Sr2Ni4Si3Ge in Amm2 by MACE-MPA-0 (machine-learned potential) => bulk modulus B 62 GPa
orthorhombic Co$_4$ZrTaSi$_4$ in Cmmm, #65 by DFT (PBEsol) => bulk modulus B 216 GPa
rhombohedral Zn$_3$InAlSeS$_5$ in R3, #146 by DFT (PBEsol) => bulk modulus B 49 GPa
tetragonal LaPtGe$_2$Sn in I4mm, #107 by SevenNet-l3i5 (machine-learned potential) => bulk modulus B 87 GPa
RuRhCdSn in F-43m by hybrid DFT (HSE06) => bulk modulus B 185 GPa
La2NiGaC in P4/mmm by PET-OMat-S (machine-learned potential) => bulk modulus B 80 GPa
tetragonal In$_3$P$_2$As in P$\bar{4}$m2, #115 by PET-OMat-S (machine-learned potential) => bulk modulus B 54 GPa
MgScIrRh in F-43m by DFT (PBEsol) => bulk modulus B 156 GPa
rhombohedral Ga$_2$O$_3$ in R$\bar{3}$, #148 by DFT (PBEsol) => bulk modulus B 175 GPa; vs observed: Ga2O3 (β, C2/m): bulk modulus = 185 GPa (Voigt average from measured single-crystal stiffnesses)
trigonal GaB$_2$NP$_2$ in P3m1, #156 by PET-MAD-S 1.6 (machine-learned potential) => bulk modulus B 164 GPa
tetragonal InGaTe$_5$ in I$\bar{4}$, #82 by PET-OMAD-S (machine-learned potential) => bulk modulus B 24 GPa
tetragonal AgGa$_3$As$_2$Se$_2$ in P$\bar{4}$m2, #115 by PET-MAD-S 1.6+D3(BJ) (machine-learned potential) => bulk modulus B 60 GPa
Cs2NaTaTe3Se in Cm by DFT (PBEsol) => bulk modulus B 13 GPa
monoclinic Ga$_2$AlAsSe$_3$ in Cm, #8 by PBE0-1/3 => bulk modulus B 44 GPa
CdHfN2 in I-42d by DFT (PBEsol) => bulk modulus B 138 GPa
InAsO4 in I41/amd by DFT (PBEsol) => bulk modulus B 140 GPa